At the HSE06 level, O vacancy with added S near the amorphous HfO2/amorphous InGaZn4O7 interface (in the amorphous HfO2, 0.2 Å away from interface 1) (remark: one site in one model; one charge is only metastable; the defect moves or rebonds away from this site; includes a wider rearrangement of the stack; its depth differs with its charge; this method missed its lab check) shows a (+4/+3) charge transition level above the a-InGaZn4O7 VBM of 3.20 eV.